DFT results

Crystal, Symmetry, System, Functional, net magnetization [Bohr magnetons per atom]
HfTiV2O8 (hafnium titanium vanadium oxide), Imm2, (001)-plane biaxial strain: -0.8%, LAK, 0.17
LiFeAsO4, Pnma, at the lattice parameters of LiFePO4, DFT-PBEsol, 0.57
CoH, Fm-3m, -, DFT-PBEsol, 0.60
Co3PtPdNi, Pmm2, -, DFT-PBE, 1.15